Calculated properties

formula  system  method  remark  result
gaseous GaCl3(NHMe2)  name: trichloro(dimethylamine)gallium  ωB97M-V//ωB97X-D3(BJ)  -  Cl 3p share of the orbital emptied by vertical ionization 100 %; root-mean-square radius of the orbital emptied by vertical ionization 2.4 Å
Si3Ge (space group P-4m2) with 4.17% of the Si atoms replaced by As (1.5×10²¹ cm⁻³)  ordered alloy, periodic array of neutral dopants, site beside 2 Si and 2 Ge, at the undoped r2SCAN lattice, site symmetry mm2, no spin-orbit coupling  LAK on r2SCAN geometries  the same calculation in HSE06 missed its lab check; another form is close in energy, and other methods may prefer it  calculated change in the band gap (undoped host with as many electrons in jellium) 0.001 eV